A surface N atom (bonded to H and Si, and to Hf of the adsorbate; level with the adsorbate-free surface's top heavy atom) beside the adsorbed product of the step N-H* + HfCl4 → N-HfCl3* + HCl on Si(100)-(2×1) with every dimer capped by one NH<sub>2</sub> and one H, the NH<sub>2</sub> groups aligned on one side of the row (adsorbed at a surface density of 0.85 × 10¹⁴ per cm²) was studied in r2SCAN on r2SCAN+rVV10 geometries (remark: the product may have lower forms), where its Bader charge of N (ground state) equals -1.76 e and its Bader charge of N (with the core hole, counting its charge) equals -1.46 e.

An N atom (in C9H27N3Sn; bonded to H, 2 C and Sn; donating an H bond to O) of reacted Sn(iPr)(NMe2)3 (turned into C9H27N3Sn (with H2 from the slab, on O)) on α-cristobalite SiO2(101) with 4.9 single silanols per nm² (coverage 0.61 per nm²) was studied in r2SCAN on r2SCAN+rVV10 geometries (remark: other products may be lower), where its Bader charge of N (ground state) equals -1.24 e, its Bader charge of N (with the core hole, counting its charge) equals -1.21 e and its adsorbate's gain of Bader electrons with the core hole (which overstates the charge transfer) equals 0.13.

An aluminum self-interstitial (Al<sub>i</sub>) in w-aluminium nitride (charge +3, atom: N with 5 Al at 1.87 to 2.15 Å, 2.1 Å from the defect) was studied in DFT (r2SCAN), where its Bader charge of N (ground state) equals -2.43 e and its change in the Bader charge of N (from the perfect crystal) equals -0.03 e.

an additional N atom in a-Ti<sub>37</sub>Al<sub>27</sub>C<sub>36</sub> (in one cell, at the most stable site, with nearby atoms Al 1.93, Ti 2.08, Ti 2.10, Ti 2.17, Ti 2.24, Ti 2.25 Å away) was studied in DFT (r2SCAN) (remark: a learned potential made the glass), where its Bader charge of N equals -2.02 e, its rough partial volume of N equals 2.4 Å³ and its largest displacement of a host atom (one of Ti) equals 1.20 Å.

An N atom (bonded to 3 C, and to Ru of the surface) of intact adsorbed NMe3 on 0.25 ML O(hcp)/Ru(0001)-(2×2) (adsorbed at a surface density of 0.99 × 10¹⁴ per cm²) was studied in r2SCAN on r2SCAN+rVV10 geometries, where its Bader charge of N (ground state) equals -1.08 e, its Bader charge of N (with the core hole, counting its charge) equals -1.11 e and its adsorbate's gain of Bader electrons with the core hole (which overstates the charge transfer) equals 0.34.

The vacancy-tin pair (Vac<sub>N</sub>–Sn<sub>Ga</sub>) in wurtzite gallium(III) nitride (P6<sub>3</sub>mc) (q = +2) was studied in DFT (r2SCAN) (remark: the vacancy's electrons may be shared out unevenly), where its Bader charge of N (mean over 2 atoms 3.7 Å from the defect's centre) equals -1.59 e and its Bader charge of N (mean over 2 atoms 3.9 Å from the defect's centre) equals -1.59 e.

Within DFT (r2SCAN), the germanium-carbon pair (Ge<sub>Si</sub>–C<sub>N</sub>) in β-trisilicon tetranitride (P6<sub>3</sub>/m) (net charge -1, at the N lattice position having 3 Si atoms 1.73 to 1.74 Å away) is found to have a Bader charge of N (one atom 3.3 Å from the defect's centre) of -2.34 e, a Bader charge of Si (one atom 3.3 Å from the defect's centre) of 3.10 e, a Bader charge of N (one atom 3.6 Å from the defect's centre) of -2.34 e, a Bader charge of N (one atom 3.7 Å from the defect's centre) of -2.34 e and a Bader charge of Si (one atom 3.8 Å from the defect's centre) of 3.11 e.

Within r2SCAN on r2SCAN+rVV10 geometries, an N atom (in C2H6N; bonded to 2 C, and to 2 Mo of the surface) of reacted Ta(NMe2)5 (split into C8H24N4Ta (on Mo) and C2H6N (on Mo)) on pristine molybdenum (110) substrate (adsorbed at a surface density of 0.89 × 10¹⁴ per cm²) (remark: other products may be lower) is found to have a Bader charge of N (ground state) of -1.22 e, a Bader charge of N (with the core hole, counting its charge) of -1.20 e and an adsorbate's gain of Bader electrons with the core hole (which overstates the charge transfer) of 0.65.

The vacancy-nitrogen pair (Vac<sub>O</sub>–N<sub>O</sub>) in disilicon dinitride oxide (Cmc2<sub>1</sub>) (q = +1) was studied in DFT (r2SCAN), where its Bader charge of N (one atom 1.7 Å from the defect's centre) equals -2.22 e, its Bader charge of Si (mean over 2 atoms 2.0 Å from the defect's centre) equals 3.08 e, its Bader charge of N (mean over 2 atoms 2.2 Å from the defect's centre) equals -2.29 e, its Bader charge of N (mean over 2 atoms 2.7 Å from the defect's centre) equals -2.31 e, its Bader charge of Si (mean over 2 atoms 2.7 Å from the defect's centre) equals 2.95 e and its Bader charge of N (mean over 2 atoms 3.4 Å from the defect's centre) equals -2.29 e.

Within r2SCAN on r2SCAN+rVV10 geometries, an N atom (bonded to 3 C, and to Hf of the surface) of intact adsorbed NEt3 on amorphous HfO<sub>2</sub> with 6.7 OH groups/nm² (adsorbed at a surface density of 0.84 × 10¹⁴ per cm²) (remark: one small patch, and a learned potential made the glass) is found to have a Bader charge of N (ground state) of -1.11 e, a Bader charge of N (with the core hole, counting its charge) of -1.13 e and an adsorbate's gain of Bader electrons with the core hole (which overstates the charge transfer) of 0.13.